Calculated properties

r2SCAN gives Al4GaIrSc in P4/mmm, #123 a CIE L* of 76, an a* value of 0.00, a yellowness (b*) of 1 and a C* of 1.
r2SCAN predicts that ScNi15Zn4 in P4/mmm has a Ni–Ni nearest-neighbor distance of 2.48 Å, a shortest Ni–Zn distance of 2.48 Å and a shortest Sc–Ni distance of 2.53 Å.
r²SCAN+rVV10 predicts that Ti2Y2O5Te2 in I4/mmm, #139 has a Te 5s PDOS per atom integrated over occupied states of 1.7, a tellurium 5s band centre (filled states only, Fermi level at zero) of -10.41 eV, a Te 5p PDOS per atom integrated over occupied states of 4.5 and a tellurium 5p band centre (filled states only, Fermi level at zero) of -1.82 eV.
r²SCAN+rVV10 gives Sr3Ba3Sb2P4 in P-62m, #189 an average partial charge on barium by Bader partitioning of 1.31 e, an average partial charge on strontium by Bader partitioning of 1.40 e, an average partial charge on antimony by Bader partitioning of -1.32 e and an average partial charge on phosphorus by Bader partitioning of -1.37 e.
r2SCAN predicts that AlZnNi3Ca in P2/m, #10 has a calcium electric field gradient (V_zz) of 3.96 ×10²¹ V/m², a η_Q(Ca) of 0.31, a magnitude of the Ca quadrupole coupling constant of 3.91 MHz, a highest nuclear quadrupole resonance frequency of calcium of 0.830 MHz, a zinc electric field gradient (V_zz) of 6.59 ×10²¹ V/m² and a η_Q(Zn) of 0.43.
r2SCAN predicts that TiHf2Ca3As6 in C2/m, #12 has a λ_dip (reflectance) of 510 nm and a reflectance at the dip minimum of 33 %.
r2SCAN predicts that In2ZnAg3 in C2/c, #15 has a σ_abs/V for a small spherical nanoparticle in water at λ = 400–700 nm of 9.0 μm²/μm³ and a σ_abs/V for a small spherical nanoparticle in water at λ = 700–1350 nm of 2.8 μm²/μm³.
r²SCAN+U predicts that Mn8Ca6Sr2O23 in Pmm2, #25 has a Mn 3d PDOS per atom integrated over occupied states of 4.8, a manganese 3d band centre (filled states only, Fermi level at zero) of -4.74 eV, an O 2p PDOS per atom integrated over occupied states of 5.1 and an oxygen 2p band centre (filled states only, Fermi level at zero) of -3.42 eV.